| Crystal | System | Functional | Hf-O bond length (min) [Å] | Maximum Hf–O bond length [Å] | r(Hf_surf–O_ads) [Å] |
|---|---|---|---|---|---|
| hydroxylated monoclinic HfO2 (-111) facet with 2.3 terminal OH and 2.3 μ-OH groups per nm² | surface Hf atom (bonded to 6 O, and to O of the adsorbate; 1.7 Å below the adsorbate-free surface's top heavy atom; one of 3 alike) beside intact adsorbed dicobalt hexacarbonyl tert-butylacetylene, surface coverage 0.76 nm⁻² | r2SCAN+rVV10 | 2.01 | 2.23 | 2.62 |